Simulation summary

HSE06 on r²SCAN geometries gives a Zn atom (bonded to 4 O; 2.92 Å from the defect) at an O vacancy (charge +2; the missing O was bonded to 3 In and 1 Zn; nearest metals In at 2.0 Å, In at 2.2 Å, In at 2.6 Å, Zn at 2.8 Å and Zn at 2.9 Å) in amorphous indium zinc oxide with an atomic In:Zn ratio of 1:3 (remark: such values missed their lab check; a learned potential made the glass; includes a lasting rearrangement of the glass; the sign means little, as η is near 1) a ⁶⁷Zn quadrupole coupling C_Q (eQV_zz/h) of 17.3 MHz.
r2SCAN meta-GGA predicts that a Zn atom (bonded to 4 O at 1.86 to 2.13 Å) in InGaZnO4 (amorphous, low density, 5.53 g/cm³) (defect-free, quenched sample 5) (remark: such values missed their lab check; a learned potential made the glass; the sign means little, as η is near 1) has a ⁶⁷Zn quadrupole coupling C_Q (eQV_zz/h) of 26.9 MHz and a quadrupolar asymmetry parameter η_Q of 0.90.
r²SCAN with semicore states predicts that a Zn atom (bonded to 4 O at 1.93 to 2.07 Å) in amorphous phase of In-Ga-Zn-O with 3:1:2 cation stoichiometry (defect-free, quenched sample 3) (remark: such values missed their lab check; a learned potential made the glass) has a ⁶⁷Zn quadrupole coupling C_Q (eQV_zz/h) of -22.4 MHz.
HSE06 on r²SCAN geometries gives a Zn atom (neighbours O at 1.93, 1.99, 2.02 and 2.05 Å; nearest metal Zn at 2.96 Å; 2.33 Å from the defect) at interstitial H (charge +1; as a hydroxyl; nearest metals Zn at 2.3 Å, Zn at 2.4 Å, Zn at 2.5 Å, Zn at 2.7 Å and Zn at 2.7 Å) in amorphous gallium zinc oxide with an atomic Ga:Zn ratio of 1:5 (remark: such values missed their lab check; a learned potential made the glass; includes a lasting rearrangement of the glass) a ⁶⁷Zn quadrupole coupling C_Q (eQV_zz/h) of 32.6 MHz and a quadrupolar asymmetry parameter η_Q of 0.32.
HSE06 on r²SCAN geometries gives a Zn atom (with a share of the trapped electrons; neighbours O at 1.89, 1.98 and 2.27 Å; nearest metal Ga at 2.33 Å; 1.76 Å from the defect) at an O vacancy holding one H (charge -1; as H on metal; the missing O was bonded to 2 In and 1 Zn; nearest metals Ga at 1.1 Å, Zn at 1.8 Å, Zn at 2.0 Å, In at 3.3 Å and Zn at 3.4 Å) in amorphous In-Ga-Zn oxide (In:Ga:Zn = 3:1:1) (remark: such values missed their lab check; a learned potential made the glass; it may ionize in a larger cell; metals trap two of the electrons, and in HSE06 such forms are almost never as stable as charge +1) a ⁶⁷Zn quadrupole coupling C_Q (eQV_zz/h) of 36.7 MHz and a quadrupolar asymmetry parameter η_Q of 0.81.
r2SCAN meta-GGA gives a Zn atom (bonded to 4 O; 3.64 Å from the defect) at interstitial H (charge +1; as a hydroxyl; nearest metals Zn at 2.6 Å, Zn at 2.6 Å, In at 2.6 Å, Zn at 2.8 Å and Zn at 2.8 Å) in amorphous phase of In-Ga-Zn-O with 5:1:6 cation stoichiometry (remark: such values missed their lab check; a learned potential made the glass; includes a lasting rearrangement of the glass) a ⁶⁷Zn quadrupole coupling C_Q (eQV_zz/h) of 20.6 MHz and a quadrupolar asymmetry parameter η_Q of 0.25.
r2SCAN meta-GGA predicts that a Zn atom (bonded to 3 O; to 4 O without the defect; 1.80 Å from the defect) at an O vacancy (charge 0; the missing O was bonded to 2 Ga and 1 Zn; nearest metals Ga at 1.6 Å, Ga at 1.7 Å, Zn at 1.8 Å, Ga at 3.7 Å and Zn at 3.9 Å) in amorphous phase of In-Ga-Zn-O with 1:3:2 cation stoichiometry (remark: such values missed their lab check; a learned potential made the glass) has a ⁶⁷Zn quadrupole coupling C_Q (eQV_zz/h) of 9.1 MHz and a quadrupolar asymmetry parameter η_Q of 0.34.
r2SCAN meta-GGA gives a Zn atom (bonded to 4 O; 3.43 Å from the defect) (the lower in coupling of 2 such) at an O vacancy holding two H (charge 0; as two H on metals; the missing O was bonded to 3 In; nearest metals In at 2.0 Å, In at 2.3 Å, In at 2.8 Å, Zn at 3.5 Å and Zn at 3.6 Å) in amorphous indium zinc oxide with an atomic In:Zn ratio of 1:5 (remark: such values missed their lab check; a learned potential made the glass) a ⁶⁷Zn quadrupole coupling C_Q (eQV_zz/h) of 29.8 MHz and a quadrupolar asymmetry parameter η_Q of 0.17.